DFT results

1. Ag6SnBi in P-6m2: r²SCAN per-atom electron population of the occupied Bi(6s) states 1.9, occupied Bi 6s band center relative to the Fermi level -11.19 eV, per-atom electron population of the occupied Bi(6p) states 3.8, occupied Bi 6p band center relative to the Fermi level -3.36 eV
2. Y3Ru3Ga8 in Immm: r²SCAN electronic density of states at the Fermi level N(E_F) 0.43 per eV per atom
3. Sr5Pt2Zn5 in C2/m: r²SCAN resistivity × MFP, worst axis 28.9 ×10⁻¹⁶ Ω m²
4. Ba3Al2Ge4 in C2/m: r²SCAN ΔH_f -0.56 eV/atom
5. Rh2IrGa3 in P4/mmm: r²SCAN unscreened free-carrier plasma energy ħω_p 4.80 eV, smallest principal value of unscreened ħω_p 4.64 eV, energy of the lowest plasmon mode 19.62 eV, solar-weighted absorptance of an optically thick sample 47 %, T_vis of a 10 nm film 27 %, spectral width of the hyperbolic regime 0.00 eV
6. PdCuZnAl in P4mm: r²SCAN unscreened free-carrier plasma energy ħω_p 8.07 eV, smallest principal value of unscreened ħω_p 7.91 eV, energy of the lowest plasmon mode 15.74 eV, LSPR quality factor −ε′/ε″ (λ = 633 nm) 2.0, solar-weighted absorptance of an optically thick sample 25 %, T_vis of a 10 nm film 48 %
7. VCo3Pt12 in P4/mmm: r²SCAN net magnetization 0.66 Bohr magnetons per atom
8. Y5AgS4 in C2/m: r²SCAN distance between the nearest yttrium and sulfur atoms 2.74 Å, distance between the nearest silver and yttrium atoms 2.85 Å
9. FeCo4Ir15 in P4/mmm: r²SCAN average QTAIM charge of Fe 0.92 e, average QTAIM charge of Co 0.64 e, average QTAIM charge of Ir -0.23 e
10. Cs4TlNp3O12 in I4/mmm: r2SCAN+U per-atom electron population of the occupied Cs(5p) states 5.9, band center ε_5p − E_VBM of occupied Cs states -6.39 eV, per-atom electron population of the occupied Tl(6s) states 1.8, band center ε_6s − E_VBM of occupied Tl states -2.67 eV, per-atom electron population of the occupied Tl(6p) states 0.6, band center ε_6p − E_VBM of occupied Tl states -3.91 eV
11. veszelyite (Cu2Zn(PO4)(OH)3·2H2O): r²SCAN conduction-band density-of-states effective mass 7.7 m_0, CB effective density of states at 300 K 5.3e+20 per cm³, energy separation to the next conduction band of the same spin 0.00 eV, valence-band density-of-states effective mass 24 m_0, 300 K effective density of valence-band states N_V 2.9e+21 per cm³, VB1–VB2 splitting in the spin channel of the VBM 0.00 eV
12. Y6Ni2Pd in Immm: r²SCAN volume per atom 24.2 Å³/atom
13. FrBi2F7 in Cmmm: r2SCAN shifted to the HSE06 gap n (E ∥ a, λ = 589 nm) 1.69, n (E ∥ b, λ = 589 nm) 1.71, refractive index at 589 nm for light polarized along c 1.74
14. Ba2AgS2I2 in I4/mmm: r2SCAN+rVV10 electric field gradient (EFG) V_zz at sulfur nuclei 16.2 ×10²¹ V/m², EFG asymmetry parameter η at the S site 0.07, size of the S NMR quadrupolar coupling C_Q 27.3 MHz, max. NQR freq. (S) 13.6 MHz, electric field gradient (EFG) V_zz at iodine nuclei -1.07 ×10²¹ V/m², EFG asymmetry parameter η at the I site 0.00
15. PbSnV2O8 in C2/m: r²SCAN size of the V NMR quadrupolar coupling C_Q 1.87 MHz, max. NQR freq. (V) 0.393 MHz
16. TiVGeN in P-3m1: r²SCAN per-atom electron population of the occupied Ge(4p) states 2.9, occupied Ge 4p band center relative to the Fermi level -3.77 eV, per-atom electron population of the occupied N(2p) states 4.1, occupied N 2p band center relative to the Fermi level -6.09 eV